DFT-r2SCAN predicts that NbNiAl (Imma) has a volume of 14 Å³ per atom.
r2SCAN+U+rVV10 gives nickel tellurite (Pnma) a volume of 12 Å³ per atom.
PBEsol+DMFT at 600 K with a fixed double counting gives ZrTi3As2 (I4mm) a magnetic ions' share of the states at the poorer edge of the gap by DMFT, taken as 0 if there is no gap or a wide band sets it of 0.00 %.
DFT-r2SCAN gives YCoGe2 (Cmcm) a bulk modulus of 115 GPa.